## (CH3)2AlCl adsorbed on unterminated GaSb(110), coverage 0.63 × 10¹⁴ cm⁻², molecular state
r²SCAN+rVV10 results
closest bonding distance of adsorbate Al to surface Sb: 2.78 Å
closest bonding distance of adsorbate Cl to surface Ga: 2.49 Å
largest change in Al-Cl bond length on adsorption: 0.169 Å
largest change in Al-C bond length on adsorption: 0.029 Å